Q: What does DFT (r2SCAN) give for Rh3Al4 (R-3m, #166)?
A: The unscreened plasma energy of free electrons is 5.45 eV, the least unscreened plasma energy over polarisations is 4.49 eV, the lowest plasmon is 19.90 eV, the plasmonic quality −ε1/ε2 at 633 nm is 0.23, the sunlight absorbed by an opaque piece is 39 % and the daylight through a 10 nm film is 28 %.

Task: estimate the r2SCAN+rVV10 result for IF7 (Aea2, #41).
Answer: mean Bader basin volume (I) 7.4 Å³ and mean Bader basin volume (F) 14.6 Å³

Q: What does r2SCAN+rVV10 give for Ca4S3Cl2 (C2/m)?
A: The volume is 25.4 Å³ per atom.

Q: What does DFT (r2SCAN) give for TaFeB3 (Cmcm, #63)?
A: The mean Bader charge (Ta) is 1.59 e, the mean Bader charge (Fe) is 0.48 e and the mean Bader charge (B) is -0.69 e.

Q: What does r2SCAN+U+rVV10 give for KZnCrCl6 (P-31c, #163)?
A: The effective density of valence states at 300 K is 1.1e+21 per cm³, the distance to the next valence band of its spin is 0.00 eV and the distance to the valence top of the other spin is 0.19 eV.

Task: estimate the r2SCAN+rVV10 shifted to the HSE06 gap result for C2H4N6O2 (C2/c).
Answer: onset of direct absorption at 1 per μm 2.85 eV, calculated onset above band gap 0.05 eV, onset of direct absorption at 10 per μm 2.95 eV, direct absorption at 589 nm 0.00 per μm and efficiency of an ideal solar cell 0.5 μm thick by direct absorption 6.1 %

Task: estimate the DFT (r2SCAN) result for TiNiAl (P-62m).
Answer: electrons per atom (filled shells, Ti 3d) 2.9, band centre from the Fermi level (filled shells, Ti 3d) -2.11 eV, electrons per atom (filled shells, Ni 3d) 8.8, band centre from the Fermi level (filled shells, Ni 3d) -2.61 eV, electrons per atom (filled shells, Al 3p) 2.6 and band centre from the Fermi level (filled shells, Al 3p) -3.33 eV

Task: estimate the DFT (r2SCAN) result for CaAg5In2 (Immm, #71).
Answer: mean Bader basin volume (Ca) 15.6 Å³, mean Bader basin volume (Ag) 22.2 Å³ and mean Bader basin volume (In) 23.7 Å³

Task: estimate the DFT (r2SCAN) result for BaAg4Se3 (Cmcm).
Answer: elastic constant (C11) 96.1 GPa, elastic constant (C12) 39.7 GPa, elastic constant (C13) 36.1 GPa, elastic constant (C22) 53.7 GPa, elastic constant (C23) 38.0 GPa and elastic constant (C33) 61.4 GPa

Task: estimate the DFT (r2SCAN) result for SrMgNiGe2 (I-4m2, #119).
Answer: mean Bader charge (Sr) 1.35 e, mean Bader charge (Mg) 1.55 e, mean Bader charge (Ni) -0.41 e and mean Bader charge (Ge) -1.25 e

Q: What does DFT (r2SCAN) give for Zr3PdPt2ZnIn2 (Amm2, #38)?
A: The resistivity times mean free path along worst axis is 202 ×10⁻¹⁶ Ω m².

Task: estimate the r2SCAN+U result for La2Mn3Sb3O14 (C2/m, #12).
Answer: nearest neighbours (Sb–O) 1.93 Å, nearest neighbours (Mn–O) 1.94 Å and nearest neighbours (La–O) 2.34 Å

Task: estimate the DFT (r2SCAN) result for CuZrVS4 (Imma, #74).
Answer: electrons per atom (filled shells, Cu 3d) 9.6, band centre from the Fermi level (filled shells, Cu 3d) -2.13 eV, electrons per atom (filled shells, Zr 4d) 2.6, electrons per atom (filled shells, V 3d) 3.7, band centre from the Fermi level (filled shells, V 3d) -1.81 eV and electrons per atom (filled shells, S 3p) 4.7

Task: estimate the DFT (r2SCAN) result for ScRh3Si7 (R-3c, #167) (remark: metallic, and in good metals electrons carry most of the heat).
Answer: bulk over shear modulus 1.64, longitudinal sound speed 7.41 km/s, transverse sound speed 4.29 km/s, mean sound speed 4.77 km/s, Debye temperature 581 K and minimum lattice thermal conductivity 1.5 W/(m K)

Q: What does DFT (r2SCAN) give for Cs3(SeO4)F (I4/mcm, #140)?
A: The distance to the next valence band is 0.00 eV.

Q: What does r2SCAN+rVV10 give for Zn(NO3)2·2H2O (P21/c)?
A: The bulk over shear modulus is 1.71, the longitudinal sound speed is 4.58 km/s, the transverse sound speed is 2.62 km/s, the mean sound speed is 2.91 km/s, the Debye temperature is 413 K and the minimum lattice thermal conductivity is 1.2 W/(m K).